Simulation summary

* La2FeRhGe4 in Pm: r2SCAN lattice constant a 4.262 Å, b lattice parameter 4.178 Å, cell parameter along the c axis 9.210 Å, D_calc 7.567 g/cm3, avg. NN distance rNN 2.623 Å, average distance d_avg from Fe to the 4 nearest atoms 2.401 Å